Compound; Space group; Theory; Voigt–Reuss–Hill shear modulus [GPa]; Isotropic Young's modulus in the Voigt–Reuss–Hill (VRH) scheme [GPa]; νH; Calculated Vickers hardness (empirical relation) [GPa]; Longitudinal sound speed in the polycrystalline material [km s⁻¹]
Al₂GaP₂Sb; Cm; GGA-PBEsol; 40.55; 102.6; 0.265; 6.123; 5.835